We ran rev-vdW-DF2 on In2ZrCl6 (P-3m1) (on the lattice of In2TiCl6) and found that its calculated band gap is 2.55 eV. We ran PBEsol+DMFT on Co1 Ge1 Ru1 Zr1 (No. 131) and found that its calculated band gap is 0.00 eV. When Cd1 Hg4 Mg1 S6 (No. 8) is calculated with vdW-DF3-opt2, the calculated band gap is 0.28 eV. We ran HSE06 hybrid DFT on As4 Ca1 Mg5 (No. 164) ((0001) in-plane biaxial strain of +2%, no out-of-plane cell relaxation) and found that its calculated band gap is 1.50 eV. We ran HSE06 hybrid DFT on Ag6 Ge1 O8 S1 (No. 141) ([100], [001] shear strain component = +3%) and found that its calculated band gap is 0.79 eV. In the lab, Cd1 S4 Sc2 (spinel, Fd-3m) shows an optical gap of 2.3 eV (optical absorption). We ran rev-vdW-DF2 on Cd1 S4 Sc2 (No. 166) and found that its calculated band gap is 1.81 eV. We ran PBEsol+DMFT on Mn1 Ni1 P2 Y1 (No. 119) and found that its calculated band gap is 0.00 eV. When C<sub>4</sub>H<sub>8</sub>N<sub>3</sub>O<sub>4</sub>P (No. 1) is calculated with DFT-LDA, the calculated band gap is 3.37 eV. When La2 Lu1 O6 Sc1 (No. 187) is calculated with SOGGA, the calculated band gap is 1.57 eV. We ran GAM on In1 Ni2 (No. 62) (under uniaxial strain of +0.5% in the [001] direction) and found that its calculated band gap is 0.00 eV. When Ba1 Cu2 Nb2 O7 (No. 139) is calculated with TPSS, the calculated band gap is 0.00 eV. When Pt1 S2 Ta1 Te2 (No. 10) is calculated with DFT-LDA (remark: doubtful: it relaxed to a cell whose proportions differ from the given one's by over 8%), the calculated band gap is 0.00 eV.